Li2ClBr [R-3m], +1.5% shear strain between [1-100] and [0001] by PBE -> total energy per atom referenced to zero strain 0.210 meV per atom, τ 0.240 GPa
orthorhombic ordered Sn0.25Si0.75 [Fmm2], biaxially strained by -1.5% in the (010) plane by PBE -> total energy per atom referenced to zero strain 4.650 meV per atom, average in-plane stress (σ_xx + σ_yy)/2 (tensile > 0) -1.993 GPa
orthorhombic SiO2 [Imma], (100) plane strained biaxially by +1.6%, remaining dimensions unchanged by Tersoff (force field) -> total energy per atom referenced to zero strain 5.693 meV per atom, average in-plane stress (σ_xx + σ_yy)/2 (tensile > 0) 2.837 GPa
rhombohedral NiAgAl2 [R3m], (0001) plane strained biaxially by +3%, remaining dimensions unchanged by PBE (remark: doubtful) -> total energy per atom referenced to zero strain 17.41 meV per atom
cubic perovskite SrNbO3 [Pm-3m], under uniaxial strain of -0.5% in the [110] direction by r2SCAN -> total energy per atom referenced to zero strain 0.194 meV per atom, σ_uniaxial (tensile > 0) -0.968 GPa
rhombohedral ScIn2AlO6 [R3], under uniaxial strain of +1% in the [1-100] direction by SevenNet-l3i5+D3(BJ) (machine-learned potential) -> total energy per atom referenced to zero strain 0.758 meV per atom, σ_uniaxial (tensile > 0) 2.147 GPa
monoclinic Al3Ta3N8 [Pm], biaxially strained by -1.5% in the (001) plane by MACE-MPA-0 (machine-learned potential) -> total energy per atom referenced to zero strain 3.782 meV per atom, average in-plane stress (σ_xx + σ_yy)/2 (tensile > 0) -3.124 GPa
tetragonal MnFeNi6 [P4/mmm], biaxially strained by +2.4% in the (001) plane by PET-OMat-S (machine-learned potential) -> total energy per atom referenced to zero strain 8.121 meV per atom, average in-plane stress (σ_xx + σ_yy)/2 (tensile > 0) 4.574 GPa
monoclinic ordered Hf0.5Ti0.5O2 [P2_1], under uniaxial strain of +3% in the [001] direction by PBEsol -> total energy per atom referenced to zero strain 6.635 meV per atom, σ_uniaxial (tensile > 0) 7.286 GPa
monoclinic Ga7AlP3As5 [Pm], biaxially strained by +1% in the (001) plane by PET-OMAD-S (machine-learned potential) -> total energy per atom referenced to zero strain 2.082 meV per atom, average in-plane stress (σ_xx + σ_yy)/2 (tensile > 0) 1.511 GPa
rhombohedral TiSn3S8 [R-3m], under uniaxial strain of +2% in the [11-20] direction by LDA -> total energy per atom referenced to zero strain 1.709 meV per atom, σ_uniaxial (tensile > 0) 1.246 GPa
trigonal InGaAsSb [P3m1], (0001) plane strained biaxially by +1%, remaining dimensions unchanged by PET-MAD-S 1.6 (machine-learned potential) -> total energy per atom referenced to zero strain 2.004 meV per atom, average in-plane stress (σ_xx + σ_yy)/2 (tensile > 0) 1.084 GPa
Fe2Co3Pt [Cmmm], -3% uniaxial strain along [001] by MACE-MPA-0 (machine-learned potential) -> total energy per atom referenced to zero strain 3.491 meV per atom, σ_uniaxial (tensile > 0) -3.208 GPa
Cu3Al [Pmmn], -3% biaxial strain in the (001) plane by EAM (force field) (remark: doubtful: it relaxed to a cell whose proportions differ from the given one's by over 8%) -> total energy per atom referenced to zero strain 19.83 meV per atom, average in-plane stress (σ_xx + σ_yy)/2 (tensile > 0) -9.076 GPa
tetragonal Mg6N2PSb [P4/mmm], under uniaxial strain of -3.6% in the [110] direction, other dimensions fixed by SevenNet-0 (machine-learned potential) -> total energy per atom referenced to zero strain 8.853 meV per atom, σ_uniaxial (tensile > 0) -5.272 GPa
cubic Ba2ZrTiO6 [Fm-3m], biaxially strained by +2% in the (001) plane by PBEsol -> total energy per atom referenced to zero strain 11.29 meV per atom, average in-plane stress (σ_xx + σ_yy)/2 (tensile > 0) 6.417 GPa